interstitial C in a TiN(001)/a-HfO2/TiN(001) stack with an excess of 5.2 O per nm², in the outermost electrode plane at interface 1, 8.6×10¹³ cm⁻² by r²SCAN (remark: one site in one model; includes another atom's leaving its site) → shortest bond length of the C atom, to N 1.32 Å, Bader charge on C -0.45 e
C on O's site in a stack of amorphous Ta2O5 between TiN(001) electrodes with 5.2 more O per nm², in the electrode's outer plane at interface 1, at a site bonded to 1 Ta + 1 Ti, 8.6×10¹³ per cm² by r²SCAN (remark: one site in one model; the defect moves or rebonds away from this site) → shortest bond length of the C atom, to N 1.39 Å, Bader charge on C -0.84 e